Simulation summary

ZrSn2S6 (zirconium tin sulfide), neutral Sn vacancy (VSn) in a sheet, periodic cell with 27 atoms | SCAN (remark: doubtful) | IP: 6.50 eV
InAl2P3 (indium aluminum phosphide) in P3m1, #156, (11-20) surface plane, film thickness 4.0 Å | LDA | IP: 6.02 eV